Simulation summary

crystal & symmetry & system & theory & surface energy [J/m2] \\
\hline
In₂Ga₃O₇(0001) surface & P6₃/mmc, #194 & - & r²SCAN & 0.1 \\
Pr2Si2O7 & P21/c & (10-4) surface & r²SCAN & 1.1 \\
CoFe₂N₃(031) surface & Imm2, #44 & - & r²SCAN & 1.3 \\
orthorhombic SiS₂(210) surface & Ibam, #72 & - & r2SCAN+rVV10 & 0.1 \\